Formula, Space group, System, Functional, Isotropic ¹¹B hyperfine coupling a [MHz], Axial ¹¹B hyperfine coupling b (A∥ = a + 2b) [MHz], Quadrupole coupling eQVzz/h of ¹¹B [MHz], Net spin on the atom (in its Voronoi cell) [electrons]
h-BN, P63/mmc, "vacancy of B, at the measured lattice, charge -2, spin 1/2, about Cs symmetry, nucleus: B with 3 N at 1.40 to 1.49 Å, 1.4 Å from the atom with the most spin, mean of 2 alike", PBEsol on HSE06 geometries, 11.7, 4.76, 3.19, 0.015